First-principles data

Bi₃PbNa₄ (210) in Pmma | r2SCAN+rVV10 | surface energy σ 0.5 J/m2